Computed values

rhombohedral GaLaO3 [No. 167] | r2SCAN meta-GGA | lowest zone-centre optic mode frequency (negative when imaginary): 36.36 1/cm | ε∞ (isotropic average): 4.647 | long-wavelength refractive index n∞ averaged over polarisation directions: 2.156 | linear birefringence (e-ray index minus o-ray index): -0.052